Simulation summary

compound; symmetry; system; method; remark; substitution energy [eV]
kagome-staircase nickel orthovanadate; -; fluorine replacing oxygen (F_O) (site 2 of 3), 1 out of 16; TM; doubtful: it includes the strain energy of another functional's geometry; -0.15
Zr3AlC2 MAX phase; -; silicon replacing carbon (SiC), 1 out of 16; MS-PBEl; doubtful: it includes the strain energy of another functional's geometry; 2.83
D019 MoIr3; -; strontium replacing molybdenum (SrMo), 1 out of 6; HSE; -; 3.19
Hf2CuAs4; P-4m2; Zn substituting for Cu, 1 in 4; SOGGA; doubtful: it includes the strain energy of another functional's geometry; 0.43
Zn6SeTe5; Pmm2, #25; aluminum replacing zinc (AlZn) (site 1 of 4), 1 out of 12; r²SCAN; doubtful; 1.31
D019 Ti3In; -; tantalum replacing indium (TaIn), 1 out of 6; MACE-MPA-0 (machine-learned potential); -; 0.83
K4MgCdSn2; P-6m2, #187; strontium replacing potassium (SrK) (next to 4 K, 3 Mg and 4 Sn), 1 out of 16; r²SCAN; doubtful; -0.45
Ga3Al5As8; Pm, #6; cadmium replacing aluminum (CdAl) (site 2 of 5), 1 out of 10; MS-PBEl; doubtful: it includes the strain energy of another functional's geometry; 1.75
NbIr3; Pm-3m; Cd substituting for Ir, 1 in 24; r2SCAN+SOC; doubtful: it includes the strain energy of another functional's geometry; 2.13
Ga3AlAsSb3; P1, #1; tellurium replacing antimony (TeSb) (site 2 of 3), 1 out of 12; HSE; doubtful; 0.42
chrome carbide; R-3c, #167; vanadium replacing chromium, 1 out of 24; r²SCAN; doubtful: the cells may be in different spin or electronic states, so their differences needn't come from the stated change; -1.21
CaLa2O4; Fd-3m; N substituting for O, 1 in 32; SevenNet-0 (machine-learned potential); -; 5.02